First-principles data

Hg2SnS (P21/m)
functional: r²SCAN+rVV10
DOS at the Fermi level: 0.13 per eV per atom